Calculated properties

Crystal & Space group & Theory & Superconducting gap variation across the Fermi surface (r2SCAN, SOC-corrected where applicable) [%] & London magnetic penetration depth of the defect-free crystal (r2SCAN plus any SOC correction) [nm] & ξ0 (clean limit, r2SCAN + any SOC correction) [nm] & r2SCAN λ⟨ω²⟩ with spin-orbit correction where applied [meV²] & Logarithmic average phonon frequency ω_log in r2SCAN, including any spin-orbit correction [meV] \\
\hline
NbTi3N4 & P-3m1, No. 164 & r2SCAN & 54 & 62 & 100 & 955 & 34.1 \\